Calculated properties

Within r2SCAN, GaSb, doped with 10^19.55 cm⁻³ Be, grown at 630 °C with anion share 0.7 is found to have a log10 hole carrier concentration (cm-3) of 19.55, a log10 of the compensating charge concentration in cm⁻³ of 13.22, a log10 concentration at the solubility limit (at./cm³) of 20.47 and a supersaturation Δμ of -0.467 eV.